First-principles data

MgPtCuIn [F-43m]
functional: r2SCAN
electrons per atom (filled shells, In 5p): 2.9
band centre from the Fermi level (filled shells, In 5p): -3.66 eV

AgFeOSe [P4/nmm]
functional: r2SCAN
electrons per atom (filled shells, Ag 4d): 9.8
band centre from the valence band top (filled shells, Ag 4d): -4.03 eV
electrons per atom (filled shells, Fe 3d): 6.0
band centre from the valence band top (filled shells, Fe 3d): -4.84 eV
electrons per atom (filled shells, O 2p): 5.2
band centre from the valence band top (filled shells, O 2p): -5.32 eV

γ-ammonium hexafluorosilicate
functional: r2SCAN+rVV10
electrons per atom (filled shells, F 2p): 5.7
band centre from the valence band top (filled shells, F 2p): -1.64 eV

Ra2CePtO6 [Fm-3m]
functional: r2SCAN
electrons per atom (filled shells, Ce 5d): 1.7
band centre from the valence band top (filled shells, Ce 5d): -3.51 eV
electrons per atom (filled shells, Ce 4f): 1.0
band centre from the valence band top (filled shells, Ce 4f): -1.91 eV
electrons per atom (filled shells, Pt 5d): 7.6
band centre from the valence band top (filled shells, Pt 5d): -3.55 eV

CaMgSn [P21/m]
functional: r2SCAN
electrons per atom (filled shells, Sn 5s): 1.7
band centre from the valence band top (filled shells, Sn 5s): -7.50 eV
electrons per atom (filled shells, Sn 5p): 4.5
band centre from the valence band top (filled shells, Sn 5p): -2.04 eV

Ba5InGe2 [I4/mcm]
functional: r2SCAN
electrons per atom (filled shells, Ge 4s): 1.7
band centre from the Fermi level (filled shells, Ge 4s): -7.51 eV
electrons per atom (filled shells, Ge 4p): 4.0
band centre from the Fermi level (filled shells, Ge 4p): -1.33 eV

Zr6CrBi2 [P-62m]
functional: r2SCAN
electrons per atom (filled shells, Zr 4d): 3.1
band centre from the Fermi level (filled shells, Zr 4d): -1.56 eV
electrons per atom (filled shells, Cr 3d): 5.0
band centre from the Fermi level (filled shells, Cr 3d): -1.96 eV
electrons per atom (filled shells, Bi 6s): 1.6
band centre from the Fermi level (filled shells, Bi 6s): -11.76 eV

Y3Ag2Zn4 [C2/m]
functional: r2SCAN
electrons per atom (filled shells, Y 4d): 2.4
band centre from the Fermi level (filled shells, Y 4d): -1.93 eV
electrons per atom (filled shells, Ag 4d): 9.8
band centre from the Fermi level (filled shells, Ag 4d): -5.21 eV
electrons per atom (filled shells, Zn 3d): 9.9
band centre from the Fermi level (filled shells, Zn 3d): -7.25 eV

Pd2Ag3Au [P-3m1]
functional: r2SCAN
electrons per atom (filled shells, Pd 4d): 9.4
band centre from the Fermi level (filled shells, Pd 4d): -2.11 eV
electrons per atom (filled shells, Ag 4d): 9.9
band centre from the Fermi level (filled shells, Ag 4d): -4.57 eV
electrons per atom (filled shells, Au 5d): 9.8
band centre from the Fermi level (filled shells, Au 5d): -4.27 eV

(NH4)2Pt(C2O4)2·2H2O [P21/c]
functional: r2SCAN+rVV10
electrons per atom (filled shells, C 2p): 1.9
band centre from the valence band top (filled shells, C 2p): -7.25 eV
electrons per atom (filled shells, O 2p): 4.7
band centre from the valence band top (filled shells, O 2p): -4.30 eV

ScTiTaO6 [P42nm]
functional: r2SCAN
electrons per atom (filled shells, O 2p): 4.9
band centre from the valence band top (filled shells, O 2p): -2.67 eV

Rb2VSe5 [C2]
functional: r2SCAN+rVV10
electrons per atom (filled shells, Rb 4p): 6.0
band centre from the valence band top (filled shells, Rb 4p): -10.73 eV
electrons per atom (filled shells, V 3d): 3.7
band centre from the valence band top (filled shells, V 3d): -1.96 eV
electrons per atom (filled shells, Se 4p): 4.5
band centre from the valence band top (filled shells, Se 4p): -2.35 eV

TiTaInC [P-6m2]
functional: r2SCAN
electrons per atom (filled shells, Ti 3d): 2.8
band centre from the Fermi level (filled shells, Ti 3d): -2.55 eV
electrons per atom (filled shells, Ta 5d): 3.9
band centre from the Fermi level (filled shells, Ta 5d): -3.21 eV
electrons per atom (filled shells, In 5s): 1.1
band centre from the Fermi level (filled shells, In 5s): -5.95 eV

MnAu6Zn2 [C2/c]
functional: r2SCAN
electrons per atom (filled shells, Mn 3d): 5.5
band centre from the Fermi level (filled shells, Mn 3d): -3.59 eV
electrons per atom (filled shells, Au 5d): 9.8
band centre from the Fermi level (filled shells, Au 5d): -4.84 eV
electrons per atom (filled shells, Zn 3d): 10
band centre from the Fermi level (filled shells, Zn 3d): -7.77 eV

Ba3Zn8In3 [Immm]
functional: r2SCAN
electrons per atom (filled shells, In 5p): 2.8
band centre from the Fermi level (filled shells, In 5p): -2.55 eV

Ta2CoNi6 [C2/m]
functional: r2SCAN
electrons per atom (filled shells, Ta 5d): 4.1
band centre from the Fermi level (filled shells, Ta 5d): -3.38 eV
electrons per atom (filled shells, Co 3d): 7.9
band centre from the Fermi level (filled shells, Co 3d): -2.21 eV
electrons per atom (filled shells, Ni 3d): 8.8
band centre from the Fermi level (filled shells, Ni 3d): -2.12 eV

ScMgPdPt [P4mm]
functional: r2SCAN
electrons per atom (filled shells, Sc 3d): 1.8
band centre from the Fermi level (filled shells, Sc 3d): -2.92 eV
electrons per atom (filled shells, Pd 4d): 9.5
band centre from the Fermi level (filled shells, Pd 4d): -3.47 eV
electrons per atom (filled shells, Pt 5d): 9.2
band centre from the Fermi level (filled shells, Pt 5d): -3.67 eV

CeEuCo4Si4 [P4/mmm]
functional: r2SCAN
electrons per atom (filled shells, Eu 4f): 6.7
band centre from the Fermi level (filled shells, Eu 4f): -0.50 eV
electrons per atom (filled shells, Co 3d): 8.0
band centre from the Fermi level (filled shells, Co 3d): -1.97 eV
electrons per atom (filled shells, Si 3p): 2.9
band centre from the Fermi level (filled shells, Si 3p): -3.32 eV

triplite manganese(II) phosphate fluoride
functional: r2SCAN+U
electrons per atom (filled shells, Mn 3d): 5.2
band centre from the valence band top (filled shells, Mn 3d): -2.33 eV
electrons per atom (filled shells, P 3p): 1.0
band centre from the valence band top (filled shells, P 3p): -6.50 eV
electrons per atom (filled shells, O 2p): 5.1
band centre from the valence band top (filled shells, O 2p): -4.29 eV

K2NbSi6O15 [P-1]
functional: r2SCAN
electrons per atom (filled shells, O 2p): 5.0
band centre from the valence band top (filled shells, O 2p): -6.36 eV

LiLaTe [P-6m2]
functional: r2SCAN+rVV10
electrons per atom (filled shells, La 5d): 2.5
band centre from the Fermi level (filled shells, La 5d): -2.39 eV
electrons per atom (filled shells, La 4f): 0.1
band centre from the Fermi level (filled shells, La 4f): -2.63 eV
electrons per atom (filled shells, Te 5s): 1.6
band centre from the Fermi level (filled shells, Te 5s): -12.88 eV

Ni5Zn2AlB2 [P4/mbm]
functional: r2SCAN
electrons per atom (filled shells, B 2p): 2.9
band centre from the Fermi level (filled shells, B 2p): -5.08 eV

YNiSi [P-6m2]
functional: r2SCAN
electrons per atom (filled shells, Y 4d): 2.0
band centre from the Fermi level (filled shells, Y 4d): -2.39 eV
electrons per atom (filled shells, Ni 3d): 8.9
band centre from the Fermi level (filled shells, Ni 3d): -2.00 eV
electrons per atom (filled shells, Si 3p): 3.2
band centre from the Fermi level (filled shells, Si 3p): -2.65 eV

CaYSn2 [Pmc21]
functional: r2SCAN
electrons per atom (filled shells, Y 4d): 2.1
band centre from the Fermi level (filled shells, Y 4d): -1.74 eV
electrons per atom (filled shells, Sn 5s): 1.5
band centre from the Fermi level (filled shells, Sn 5s): -7.54 eV
electrons per atom (filled shells, Sn 5p): 3.2
band centre from the Fermi level (filled shells, Sn 5p): -2.32 eV

Sc3Rh2Ga9 [Immm]
functional: r2SCAN
electrons per atom (filled shells, Ga 4p): 2.3
band centre from the Fermi level (filled shells, Ga 4p): -3.98 eV

MgMnGaO4 [P4122]
functional: r2SCAN+U
electrons per atom (filled shells, O 2p): 5.1
band centre from the valence band top (filled shells, O 2p): -3.50 eV

RbAgCdTe2 [I-4m2]
functional: r2SCAN+rVV10
electrons per atom (filled shells, Te 5s): 1.9
band centre from the valence band top (filled shells, Te 5s): -10.79 eV
electrons per atom (filled shells, Te 5p): 5.0
band centre from the valence band top (filled shells, Te 5p): -2.12 eV

ZrTi2Ni2Pd2As4 [Pm]
functional: r2SCAN
electrons per atom (filled shells, Zr 4d): 3.2
band centre from the Fermi level (filled shells, Zr 4d): -3.01 eV
electrons per atom (filled shells, Ti 3d): 2.9
band centre from the Fermi level (filled shells, Ti 3d): -2.23 eV
electrons per atom (filled shells, Ni 3d): 8.9
band centre from the Fermi level (filled shells, Ni 3d): -2.26 eV

Sc3Pd2Al [P4/mmm]
functional: r2SCAN
electrons per atom (filled shells, Sc 3d): 1.8
band centre from the Fermi level (filled shells, Sc 3d): -2.20 eV
electrons per atom (filled shells, Pd 4d): 9.3
band centre from the Fermi level (filled shells, Pd 4d): -3.70 eV
electrons per atom (filled shells, Al 3p): 2.5
band centre from the Fermi level (filled shells, Al 3p): -2.48 eV

SrNiOS [P4/nmm]
functional: r2SCAN
electrons per atom (filled shells, Ni 3d): 8.3
band centre from the valence band top (filled shells, Ni 3d): -2.44 eV
electrons per atom (filled shells, O 2p): 5.2
band centre from the valence band top (filled shells, O 2p): -3.64 eV
electrons per atom (filled shells, S 3p): 5.3
band centre from the valence band top (filled shells, S 3p): -2.35 eV

C17H16O4S2 [C2/c]
functional: r2SCAN+rVV10
electrons per atom (filled shells, C 2p): 2.9
band centre from the valence band top (filled shells, C 2p): -4.45 eV
electrons per atom (filled shells, H 1s): 0.7
band centre from the valence band top (filled shells, H 1s): -5.65 eV
electrons per atom (filled shells, O 2p): 4.8
band centre from the valence band top (filled shells, O 2p): -3.47 eV

Mg3Ag4In2 [P-3m1]
functional: r2SCAN
electrons per atom (filled shells, Ag 4d): 9.8
band centre from the Fermi level (filled shells, Ag 4d): -5.61 eV
electrons per atom (filled shells, In 5s): 1.5
band centre from the Fermi level (filled shells, In 5s): -6.21 eV
electrons per atom (filled shells, In 5p): 3.3
band centre from the Fermi level (filled shells, In 5p): -3.08 eV